Within r2SCAN, Al on Zr's site next to Y on Zr's site in monoclinic ZrO2 [P21/c] (remark: the host may rearrange around Al_Zr–Y_Zr(0); the host may rearrange around Al_Zr(+1)) is found to have an E_bind (Al_Zr^+ + Y_Zr^- -> (Al_Zr-Y_Zr)^0, positive = bound) of 1.27 eV.